isolated Cd⁰–Te⁰ atom pair, pair energy minus the sum of the isolated-atom energies, lowest state found; scalar-relativistic Hartree-Fock (remark: not checked against measurements); V(r = 0.8 Å) 716.0 eV; V(r = 0.9 Å) 459.9 eV; V(r = 1 Å) 294.4 eV; V(r = 1.1 Å) 187.2 eV; V(r = 1.2 Å) 119.9 eV; V(r = 1.3 Å) 77.78 eV